Calculated properties

Task: estimate the LDA on r2SCAN+rVV10 geometries result for a wurtzite-type Al0.67Sc0.33N(0001) capacitor with Ti-terminated TiN(111) electrodes at zero bias (8-cation-plane film with zigzag chains of the minority cation, rock-salt TiN strained to the film lattice, abrupt single-domain model, top interface with Ta substituted for the electrode's first-plane metal, P directed toward it) (remark: not checked against measurements; the electrode is strained by up to 5.6%).
Answer: ΔSBH_n (top interface, relative to unmodified) -0.17 eV

Task: estimate the r2SCAN with semicore states result for a Ga atom (bonded to 4 O at 1.80 to 1.88 Å) in a-In–Ga–Zn–O with cation ratio In:Ga:Zn = 5:1:6 (pristine structure from quench run 5) (remark: such values missed their lab check; a learned potential made the glass).
Answer: NQCC C_Q for Ga-71 14.6 MHz

Task: estimate the r2SCAN meta-GGA result for diffusion of phosphorus in bulk molybdenum (remark: this method missed its lab check).
Answer: migration energy of the substitutional phosphorus–molybdenum vacancy complex 1.37 eV and migration barrier of the P interstitial or interstitialcy 0.38 eV

Q: What does HSE06-D3(BJ)//r2SCAN+rVV10 give for the etch step (*N)2(*NH)SiCl + HF(g) + NH3(g) → (*N)2SiClF + *NH2 + NH3(g) (HF breaking the Si-N back bond (to *NH), with NH3 as the proton's relay) on Cl/NH-terminated β-Si3N4(0001) (6.0 Cl/nm², 6.0 NH/nm²) (supercell cross-section 1.50 nm²) (remark: r2SCAN+rVV10 missed its lab check on barriers; other bonds change too; the path runs on past a lower adduct; the saddle may be that of another motion)?
A: The kinetic barrier relative to an intermediate state is 2.70 eV, the barrier height relative to the separated reactants is 1.28 eV, the reverse activation barrier measured from an intermediate state is 1.56 eV and the overall activation energy (maximum energy rise from any state to any later state, desorption included) is 2.86 eV.

Q: What does HSE06 hybrid DFT give for N on O's site next to W on Hf's site in HfZrO4 [Pc] (polar orthorhombic phase, Hf and Zr in alternate (001) planes, charge 0, spin 1/2, on the O site with 2 Hf and 1 Zr at a mean 2.11 Å, about C1 symmetry, nucleus: Zr with 7 O at 2.04 to 2.28 Å, 3.4 Å from the atom with the most spin) (remark: not checked against measurements)?
A: The ⁹¹Zr nuclear quadrupole coupling constant (NQCC) is -21.8 MHz and the asymmetry parameter of the electric-field-gradient (EFG) tensor is 0.80.

Q: What does ωB97M-V/C-PCM//B3LYP-D4 give for the aqueous cleavage of the Si-H bond of Si-H on the dimer of a nine-atom cage cut from Si(100) and capped with H (a cluster model of silicon) by acid hydrolysis with H3O⁺ (adduct-free direct pathway, 1 M etchant, 3 added explicit waters) (remark: this method missed its lab check; the change with temperature is unreliable; probably too high, as the hydronium must stay beside the bond)?
A: The decadic logarithm of the Eyring–Polanyi rate per bond in s⁻¹ at 80 °C with etchant at 1 mol dm⁻³ is -16.1 and the decadic logarithm of the Eyring–Polanyi rate per bond in s⁻¹ at 160 °C with etchant at 1 mol dm⁻³ is -12.5.

Task: estimate the transition-state theory with Eckart tunneling on ωB97M-V//ωB97X-D3(BJ) result for the gas-phase abstraction Rh(EtCp)(CO)2 + Br → Rh(cyclo[C(CHCH3)CHCHCHCH])(CO)2 + HBr (remark: not checked against measurements; the pair may be trapped as a complex).
Answer: log₁₀[k∞(100 °C)/(cm³ molec⁻¹ s⁻¹)] -12.7, log₁₀[k∞(200 °C)/(cm³ molec⁻¹ s⁻¹)] -12.6, log₁₀[k∞(300 °C)/(cm³ molec⁻¹ s⁻¹)] -12.4 and log₁₀[k∞(400 °C)/(cm³ molec⁻¹ s⁻¹)] -12.3

Q: What does rev-vdW-DF2 give for a bilayer of GaSe-type GaInSe2 (Se-Ga-In-Se from the bottom) on ZrSe2 in AbC AccA stacking (atomic planes listed from the bottom, A/B/C for anions, layers strained to share one in-plane unit cell) (remark: not checked against measurements)?
A: The electrostatic potential offset between vacuum plateaus (top minus bottom) is -192.5 mV, the rigid-layer shear mode frequency is 14.3 cm-1 and the rigid-layer breathing mode frequency is 28.5 cm-1.

Task: estimate the DFT (PBEsol) result for (Mg, La) co-substituted perovskite BaTiO3 (1 Mg on Ti sites and 2 La on Ba sites per 8 formula units) (minimum-energy arrangement among those tried, cell and ions relaxed to zero stress, Cm, pseudocubic directions a ≤ b ≤ c, single-domain state, fixed cell, 0 K) (remark: the same calculation in r2SCAN+rVV10 missed its lab check; a very soft mode makes the permittivity uncertain along one axis; functionals disagree on whether it's polar; the cell is polar, so this may be a frozen ferroelectric's response).
Answer: smallest principal static dielectric constant εs,min 41.7, intermediate principal component of the diagonalized static dielectric tensor 67.7 and maximum static dielectric eigenvalue ε_max 520

Task: estimate the all-electron r2SCAN ΔSCF on r2SCAN+rVV10 geometries result for a Cl atom (bonded to C) of gaseous chloromethane (CH3Cl) (in the isolated-molecule limit).
Answer: Cl 2p3/2 BE shift (reference: Cl attached to H in HCl vapor) -1.14 eV

Q: What does optB88-vdW//rev-vdW-DF2 give for reaction of adsorbed Ni(tmeda)Cl2 with adsorbed AlCl2 to give adsorbed Ni(tmeda)Cl and adsorbed AlCl3 on Al-terminated Ni2Al3(10-11) (tmeda: tetramethylethylenediamine) (remark: this method puts whole depositions too far uphill)?
A: The reaction energy for separately adsorbed reactants and products is -0.70 eV.

Task: estimate the RPBE//rev-vdW-DF2 result for the reaction AlCl3* → AlCl2* + Cl* on Al/Ni-terminated NiAl(110) precovered with 22.4 Ni per nm² (0.94 nm² cell).
Answer: transition-state energy relative to the gas-phase reactant -1.40 eV and TS energy shift, covered minus clean surface, gas-referenced -1.08 eV

Task: estimate the rev-vdW-DF2 result for an ordered monolayer of the thiol C8H18S (R-SH → RS* + ½ H2, R = octyl) on bare WC(0001), ending in W (5.47 molecules per square nanometre, with 2 in the computational cell) (remark: this kind of calculation missed its lab check; such tilts were far too large).
Answer: mean tilt angle θ of the tails relative to the surface normal 30 deg

Q: What does r2SCAN+rVV10//rev-vdW-DF2 give for the reaction Rh(EtCp)(chd)* + O* → Rh(cyclo[CH2CHCHCHCHCH])(EtCp)* + OH* on Rh(100) (chd: 1,3-cyclohexadiene) (remark: this method puts whole depositions too far uphill; an adsorbate's ring lies on the surface, and has nearly left its metal)?
A: The reaction energy for separately adsorbed reactants and products is -3.88 eV.

Q: What does binary-encounter-Bethe (BEB) theory on G0W0 levels//ωB97X-D3(BJ) give for gaseous Ir(C5Me5)(CO)2 (name: dicarbonyl(pentamethylcyclopentadienyl)iridium) (remark: not checked against measurements)?
A: The kiz (Maxwellian, Te = 2 eV) is 1.9e-15 m³/s, the kiz (Maxwellian, Te = 3 eV) is 1.1e-14 m³/s, the kiz (Maxwellian, Te = 5 eV) is 5.9e-14 m³/s and the kiz (Maxwellian, Te = 10 eV) is 2.8e-13 m³/s.

Task: estimate the r2SCAN ΔSCF on HSE06 geometries result for a Si atom (bonded to 1 H at 1.46 Å and 3 O at 1.63 to 1.65 Å; bonded to the added H; 2.0 Å into the amorphous SiO2 from the interface) at interstitial H (charge -1; 2.0 Å into the amorphous SiO2 from the interface) in a stack of Si0.5Ge0.5(001)/SiO2 heterostructure with the Si0.5Ge0.5 epitaxially strained to Si (remark: atoms' shifts narrowly missed their lab check; one small model of the interface; the alloy is an ordered stand-in; the frozen core made Si's shifts 12% too large in test molecules; includes this model's interface dipole).
Answer: Si 2p CLS vs. the mean BE in the defect-free Si0.5Ge0.5 interior 2.75 eV

Task: estimate the result of a mean-field microkinetic model on optB88-vdW//rev-vdW-DF2 (worse than guessing on published processes) for thermal ALD of Ir on Ir(211) using Ir(acac)3 and HCOOH (doses: 10 Pa for 2 s then 100 Pa for 10 s, with 5 s purges, acac: acetylacetonate) (remark: this model missed its lab check; every site acts as a step edge in the model; the model has no sink for the precursor's carbon, so any that stays limits growth).
Answer: lower limit of the ALD temperature window (scanned from 50 to 400 °C) 325 °C

Task: estimate the ωB97X-D3(BJ) result for gaseous BMe2(tBu)⁺ (doublet, cation of: (tert-butyl)dimethylborane).
Answer: Hirshfeld charge on B 0.32 e, net Hirshfeld charge of each methyl (CH3) ligand 0.09 e, t-butyl Hirshfeld charge 0.50 e, Hirshfeld Nα − Nβ for the B atom 0.21, spin population (Hirshfeld) of each Me ligand 0.07 and Hirshfeld spin density on the tert-butyl group 0.66

Task: estimate the HSE06 hybrid DFT result for a defect pair of the Ga vacancy and Be replacing Ga (VGa–BeGa) in wurtzite gallium mononitride [P63mc, no. 186] (charge -2, spin 1, about C1 symmetry, nucleus: Ga with 4 N at 1.92 to 1.97 Å, 1.92 Å from the atom with the most spin) (remark: the isotropic part lacks core polarization).
Answer: gallium-69 hyperfine parameter along the principal axis of weakest coupling -58.0 MHz, gallium-69 hyperfine parameter along the principal axis of second-strongest coupling -60.5 MHz and largest-magnitude principal value of the ⁶⁹Ga hyperfine tensor -61.3 MHz

Q: What does r2SCAN meta-GGA give for vacancy-mediated Ta diffusion in cubic hafnium(IV) carbide (HfC) [Fm-3m, no. 225] (Hf-site species + V_Hf pair, chemical-potential range cut off by elemental precipitation or spontaneous vacancies, stability against other compounds not imposed) (remark: this method missed its lab check; diffusion in real samples may be far faster)?
A: The diffusion activation energy at the equilibrium vacancy concentration under Hf-rich conditions is 14.54 eV and the diffusion activation energy at the equilibrium vacancy concentration under C-rich conditions is 13.10 eV.

Task: estimate the PBEsol ΔSCF on r2SCAN+rVV10 geometries result for a C atom (in a molecule with no bond to the surface; bonded to H, 2 C and Zr; one of 5 alike) of intact adsorbed ZrCp(NMe2)3 on hydroxylated α-Al2O3(0001) surface with 15.3 bridging OH groups per nm² (surface concentration Γ = 0.73 nm⁻²) (remark: its lab check passed, but had no case like this).
Answer: C 1s core ionization energy (relative to the vacuum level of the surface with no adsorbate, calibrated using one experimental peak) 288.90 eV

Task: estimate the r2SCAN with semicore states result for an O atom (bonded to 3 Ga at 1.80 to 2.10 Å) in amorphous In-Ga-Zn oxide (In:Ga:Zn = 1:3:2) (defect-free, quenched sample 6) (remark: such values missed their lab check; a learned potential made the glass).
Answer: electric quadrupole coupling constant C_Q of the O-17 nucleus 5.54 MHz

Q: What does r2SCAN-D4/SMD//B3LYP-D4 give for the Si–Ge bond-breaking reaction in the etching of SiGe by aqueous HF2⁻ with NH4⁺, modeled by the Si(OH)3-GeH3 cluster (explicit solvation by 3 extra waters, 1 molar etchant in preassociated form, associative channel) (remark: this method missed its lab check; the change with temperature is unreliable; ωB97M-V's barriers for Ge and SiGe are far above those from measured etch rates)?
A: The log₁₀(k_TST/s⁻¹) per bond (80 °C, [preassociated etchant] = 1 M) is 5.3.

Task: estimate the ωB97X-D3(BJ) result for the gas-phase protolysis TaI5 + H2O2 → Ta(OOH)I4 + HI.
Answer: new Ta–O bond length in the first product 1.96 angstrom, Mayer bond order of the new Ta-O bond in the first product 1.37, Hirshfeld charge of Ta in the first product 0.41 e, H-I bond length in the second product (bond formed by the reaction) 1.61 angstrom and Mayer bond order (MBO) of the newly formed H–I bond in the second product 0.99